Computed values

rev-vdW-DF2 on r2SCAN+rVV10 geometries run on low-density amorphous SiO2, one CO molecule, at one supercell's bottleneck, ringed by 9 Si and 9 O atoms and centred 2.88 Å from the nearest atom of the empty host, with a closest C–O contact of 2.85 Å (remark: not checked against measurements; the glass is a bond-switching model) finished: barrier to permeation (highest point of the easiest path through the glass, relative to the free gas) = -0.06 eV, barrier to diffusion (highest point of the easiest path through the glass, relative to the lowest site) = 0.22 eV